RbBr (Pm-3m), (110) surface, 5.6 Å film / PET-MAD-S 1.6 (machine-learned potential) / surface formation energy: 0.19 J m-2
ZrTi2N3 (Immm), (010) surface, 4.4 Å film / DFT (PBE) / surface formation energy: 1.28 J m-2
MgCdTe2(110) (No. 122), 9.1 Å thick film / PBE+D3(BJ) (remark: doubtful: it includes the strain energy of another functional's geometry) / surface formation energy: 0.42 J m-2
SnPtTe4(100) (No. 12), 5.5 Å thick film / r2SCAN meta-GGA (remark: doubtful: it includes the strain energy of another functional's geometry) / surface formation energy: 0.01 J m-2
GaInAsSb (P3m1), (11-20) surface, 4.4 Å film / MS2 (remark: doubtful: it includes the strain energy of another functional's geometry) / surface formation energy: 0.43 J m-2
Pt2Mo-type VNi2(010), 8.8 Å thick film / MEAM (force field) / surface formation energy: 2.54 J m-2
B2 NiAl(110), 6.1 Å thick film / DFT (PBE) / surface formation energy: 1.59 J m-2
TiMo2(010) (No. 69), 9.1 Å thick film / PET-OMat-S (machine-learned potential) / surface formation energy: 2.35 J m-2
WC-type MoN (P-6m2), (11-20) surface, 5.7 Å film / r2SCAN meta-GGA (remark: doubtful: it includes the strain energy of another functional's geometry) / surface formation energy: 2.03 J m-2
InLiO(110) (No. 123), 6.2 Å thick film / DFT (PBE) (remark: doubtful: it includes the strain energy of another functional's geometry) / surface formation energy: 0.32 J m-2
orthorhombic CuS(001) (No. 63), 5.5 Å thick film / DFT (PBE) / surface formation energy: 0.60 J m-2
rock-salt RbH (Fm-3m), (001) surface, 11.9 Å film / DFT-LDA / surface formation energy: 0.19 J m-2
CoNiGeSi(010) (No. 26), 17.5 Å thick film / DFT (PBEsol) / surface formation energy: 2.23 J m-2
InSe(010) (No. 58), 5.5 Å thick film / r2SCAN meta-GGA (remark: doubtful: it includes the strain energy of another functional's geometry) / surface formation energy: 0.48 J m-2
Ag2CuSn(010) (No. 11), 4.5 Å thick film / PET-OMAD-S (machine-learned potential) / surface formation energy: 0.83 J m-2
BaCoNiAs2(100) (No. 119), 6.1 Å thick film / DFT (PBE) / surface formation energy: 0.79 J m-2